formula & case & theory & remark & result \\
\hline
O-covered Mo(110) (0.50 ML, threefold sites, 2×1) & surface Mo atom (bonded to O and 10 Mo, and to N of the adsorbate; 0.9 Å below the adsorbate-free surface's top heavy atom) beside intact adsorbed HfCp(NMe2)3, coverage = 0.89/nm2 & r²SCAN on r²SCAN+rVV10 geometries & at best metastable, as a reacted form is lower & ground-state partial charge on Mo from Bader analysis 0.54 e; Q$_{Bader}$ of Mo (final state, incl. core-hole charge) 0.11 e \\
2H-MoS$_2$ & nearest-neighbor Cl$_{\mathrm{S}}$–H$_{\mathrm{i}}$ pair, 2H polytype, experimental lattice constants, charge state 0 & r²SCAN & - & partial charge q from Bader analysis of one Mo atom 2.5 Å away from the defect center, the lower in signed value of 2 types there 1.17 e; mean Bader charge on the 2 Mo atoms in the higher-valued of 2 groups at 2.5 Å from the defect centre 1.26 e; partial charge q from Bader analysis of one S atom 3.0 Å away from the defect center, the lower in signed value of 2 types there -0.67 e; mean Bader charge on the 2 S atoms in the higher-valued of 2 groups at 3.0 Å from the defect centre -0.61 e; ⟨q$_{Bader}$⟩ over 2 S atoms at 3.2 Å from the defect centre -0.63 e; ⟨q$_{Bader}$⟩ over 2 S atoms at 3.5 Å from the defect centre -0.59 e \\